DFT results

formula & system & method & remark & highest harmonic wavenumber of H [cm-1] & Bader charge of H [e] \\
\hline
H at an interstitial site in amorphous Al-Sn-Zn oxide (Al:Sn:Zn = 1:2:4 at. ratio) & charge -1, with H bonded to Zn at 1.59 Å, Sn at 1.90 Å, and 2.33 Å from the nearest O & r²SCAN & a learned potential made the glass; this method's wavenumbers just missed their lab check & 1762 & -0.42 \\